Crystal & Functional & Remark & Log10 of the desorption rate constant in s⁻¹ (200 °C) & Log10 of the desorption rate constant in s⁻¹ (300 °C) & Log10 of the desorption rate constant in s⁻¹ (400 °C) \\
\hline
atomic I adsorbed on Si-terminated ZrSi2(021) (axes c < a < b) & detailed balance with unit sticking on optB88-vdW//rev-vdW-DF2 & the same calculation in rev-vdW-DF2 missed its lab check on binding energies & -17.2 & -11.8 & -8.0 \\